At the Boltzmann equation in r2SCAN+rVV10, with Ir's mass set to 58.9 level, IrAsS [Pca2_1, no. 29] (temperature: 300, mass of: Ir, mass: 58.9) shows a κ_l,avg (300 K, BTE, r2SCAN, mass of one element modified) of 43.15 W/m-K, a largest principal value of the r2SCAN BTE lattice thermal conductivity tensor at 300 K with the mass of one element artificially altered of 47.03 W/m-K, a κ_lat along the lowest-conductivity axis (T = 300 K, BTE, r²SCAN, mass of one atomic species changed) of 40.18 W/m-K, a κ_lat anisotropy ratio (max/min) at 300 K from the r2SCAN phonon BTE with mass substitution on a single element of 1.17, a mean phonon thermal conductivity of the isotopically pure crystal at 300 K from the Boltzmann transport equation in r2SCAN, with the mass of one element altered of 43.70 W/m-K and a mean phonon Γ/ω at 300 K (r2SCAN BTE, atomic mass of one species altered) of 0.16 %. At the Boltzmann equation in r2SCAN, with Mg's mass set to 6 level, MgNi3O7 [P-1, no. 2] (temperature: 300, mass of: Mg, mass: 6.0) shows a κ_l,avg (300 K, BTE, r2SCAN, mass of one element modified) of 42.49 W/m-K, a largest principal value of the r2SCAN BTE lattice thermal conductivity tensor at 300 K with the mass of one element artificially altered of 64.98 W/m-K, a κ_lat along the lowest-conductivity axis (T = 300 K, BTE, r²SCAN, mass of one atomic species changed) of 4.24 W/m-K, a κ_lat anisotropy ratio (max/min) at 300 K from the r2SCAN phonon BTE with mass substitution on a single element of 15.32, a mean phonon thermal conductivity of the isotopically pure crystal at 300 K from the Boltzmann transport equation in r2SCAN, with the mass of one element altered of 44.41 W/m-K and a mean phonon Γ/ω at 300 K (r2SCAN BTE, atomic mass of one species altered) of 0.68 %. At the Boltzmann equation in r2SCAN, with Y's mass set to 175 level, Y2CF2 [P6_3mc, no. 186] (temperature: 300, mass of: Y, mass: 175.0) shows a κ_l,avg (300 K, BTE, r2SCAN, mass of one element modified) of 5.14 W/m-K, a largest principal value of the r2SCAN BTE lattice thermal conductivity tensor at 300 K with the mass of one element artificially altered of 6.78 W/m-K, a κ_lat along the lowest-conductivity axis (T = 300 K, BTE, r²SCAN, mass of one atomic species changed) of 1.86 W/m-K, a κ_lat anisotropy ratio (max/min) at 300 K from the r2SCAN phonon BTE with mass substitution on a single element of 3.65, a mean phonon thermal conductivity of the isotopically pure crystal at 300 K from the Boltzmann transport equation in r2SCAN, with the mass of one element altered of 5.14 W/m-K and a mean phonon Γ/ω at 300 K (r2SCAN BTE, atomic mass of one species altered) of 2.54 %. At the Boltzmann equation in r2SCAN, with Ga's mass set to 178.5 level, GaAlS3 [Cc, no. 9] (temperature: 300, mass of: Ga, mass: 178.5) shows a κ_l,avg (300 K, BTE, r2SCAN, mass of one element modified) of 7.80 W/m-K, a largest principal value of the r2SCAN BTE lattice thermal conductivity tensor at 300 K with the mass of one element artificially altered of 10.70 W/m-K, a κ_lat along the lowest-conductivity axis (T = 300 K, BTE, r²SCAN, mass of one atomic species changed) of 6.14 W/m-K, a κ_lat anisotropy ratio (max/min) at 300 K from the r2SCAN phonon BTE with mass substitution on a single element of 1.74, a mean phonon thermal conductivity of the isotopically pure crystal at 300 K from the Boltzmann transport equation in r2SCAN, with the mass of one element altered of 7.94 W/m-K and a mean phonon Γ/ω at 300 K (r2SCAN BTE, atomic mass of one species altered) of 1.04 %. According to Boltzmann equation in r2SCAN+rVV10, with Ge's mass set to 127.6, Al2GeTe [I-42d] (temperature: 300, mass of: Ge, mass: 127.6) has a κ_l,avg (300 K, BTE, r2SCAN, mass of one element modified) of 21.23 W/m-K, a largest principal value of the r2SCAN BTE lattice thermal conductivity tensor at 300 K with the mass of one element artificially altered of 21.75 W/m-K, a κ_lat along the lowest-conductivity axis (T = 300 K, BTE, r²SCAN, mass of one atomic species changed) of 20.19 W/m-K, a κ_lat anisotropy ratio (max/min) at 300 K from the r2SCAN phonon BTE with mass substitution on a single element of 1.08, a mean phonon thermal conductivity of the isotopically pure crystal at 300 K from the Boltzmann transport equation in r2SCAN, with the mass of one element altered of 23.08 W/m-K and a mean phonon Γ/ω at 300 K (r2SCAN BTE, atomic mass of one species altered) of 0.58 %. According to Boltzmann equation in r2SCAN, with As's mass set to 121.8, ScAsO4 [Cmmm] (temperature: 300, mass of: As, mass: 121.8) has a κ_l,avg (300 K, BTE, r2SCAN, mass of one element modified) of 19.52 W/m-K, a largest principal value of the r2SCAN BTE lattice thermal conductivity tensor at 300 K with the mass of one element artificially altered of 28.48 W/m-K, a κ_lat along the lowest-conductivity axis (T = 300 K, BTE, r²SCAN, mass of one atomic species changed) of 11.18 W/m-K, a κ_lat anisotropy ratio (max/min) at 300 K from the r2SCAN phonon BTE with mass substitution on a single element of 2.55, a mean phonon thermal conductivity of the isotopically pure crystal at 300 K from the Boltzmann transport equation in r2SCAN, with the mass of one element altered of 19.53 W/m-K and a mean phonon Γ/ω at 300 K (r2SCAN BTE, atomic mass of one species altered) of 1.98 %. At the Boltzmann equation in r2SCAN, with Be's mass set to 65.4 level, Cu2BeGeS4 [I-4, no. 82] (temperature: 300, mass of: Be, mass: 65.4) shows a κ_l,avg (300 K, BTE, r2SCAN, mass of one element modified) of 9.99 W/m-K, a largest principal value of the r2SCAN BTE lattice thermal conductivity tensor at 300 K with the mass of one element artificially altered of 10.25 W/m-K, a κ_lat along the lowest-conductivity axis (T = 300 K, BTE, r²SCAN, mass of one atomic species changed) of 9.86 W/m-K, a κ_lat anisotropy ratio (max/min) at 300 K from the r2SCAN phonon BTE with mass substitution on a single element of 1.04, a mean phonon thermal conductivity of the isotopically pure crystal at 300 K from the Boltzmann transport equation in r2SCAN, with the mass of one element altered of 10.07 W/m-K and a mean phonon Γ/ω at 300 K (r2SCAN BTE, atomic mass of one species altered) of 2.66 %. According to Boltzmann equation in r2SCAN+rVV10, with V's mass set to 180.9, sulvanite-type copper vanadium telluride (temperature: 300, mass of: V, mass: 180.9) has a κ_l,avg (300 K, BTE, r2SCAN, mass of one element modified) of 5.78 W/m-K, a largest principal value of the r2SCAN BTE lattice thermal conductivity tensor at 300 K with the mass of one element artificially altered of 5.78 W/m-K, a κ_lat along the lowest-conductivity axis (T = 300 K, BTE, r²SCAN, mass of one atomic species changed) of 5.78 W/m-K, a κ_lat anisotropy ratio (max/min) at 300 K from the r2SCAN phonon BTE with mass substitution on a single element of 1.00, a mean phonon thermal conductivity of the isotopically pure crystal at 300 K from the Boltzmann transport equation in r2SCAN, with the mass of one element altered of 5.85 W/m-K and a mean phonon Γ/ω at 300 K (r2SCAN BTE, atomic mass of one species altered) of 0.96 %.